LaPdₓNi₁₋ₓGe₂ (x = 0.5) in Cmcm, random alloy by r2SCAN meta-GGA -> volume 20.2 Å³/atom
V0.625Ti0.375O2 in Pmma, random alloy by r²SCAN+U (remark: The cell didn't keep the structure that is given, since the atoms of one kind of site moved 0.15 Å together, so its values are those of a distorted form) -> volume 10.1 Å³/atom